DFT results

## CoPt2Cu4 in Immm, (100) surface, 6.7 Å film
PBEsol results
work function: 4.7 eV

## Ba2Al in No. 189, (10-10)-oriented surface, 7.6 Å film
HSE06 results
work function: 2.1 eV

## InSb2Te4, point defect V_In⁰ in a sheet, 28-atom cell
PBEsol results
work function: 4.6 eV

## In2Si2P3Br3, Cd substituting for In in a sheet, 25% Cd
HLE16 results
remark: doubtful
work function: 7.0 eV

## BaMgAg in No. 129, (100)-oriented surface, 9.4 Å film
r2SCAN+SOC results
work function: 2.7 eV

## Sc2InSe in No. 166, (11-20)-oriented surface, 7.3 Å film
PBEsol results
work function: 3.3 eV

## Ni8SnAs2 in No. 2, (001)-oriented surface, 6.0 Å film
r2SCAN results
work function: 4.8 eV

## MgScAu2, (110) film, about 9 Å thick, with Ag for the outermost Au
mBEEF results
work function: 3.9 eV

## MgZr3 in No. 59, (001)-oriented surface, 11.0 Å film
r2SCAN results
work function: 3.5 eV

## Mg5In4Al in P4/mmm, (101) surface, 9.4 Å film
PBEsol results
work function: 3.9 eV

## TiNbGe in No. 139, (100)-oriented surface, 11.2 Å film
PBEsol results
work function: 4.1 eV

## TiNiAl2, thin (001)-oriented layer, about 12 Å thick (on the ordered crystal's own axes), with Ag for the outermost Al
LDA results
work function: 4.6 eV